Simulation summary

When LaNi4Ga [Cmmm] is calculated with r2SCAN, the R at λ = 450 nm is 53 %, the R at λ = 550 nm is 61 %, the R at λ = 633 nm is 62 % and the R at λ = 650 nm is 63 %.
When Tm3Ni6Ga2 [Im-3m, #229] is calculated with r2SCAN, the R at λ = 450 nm is 53 %, the R at λ = 550 nm is 66 %, the R at λ = 633 nm is 70 % and the R at λ = 650 nm is 70 %.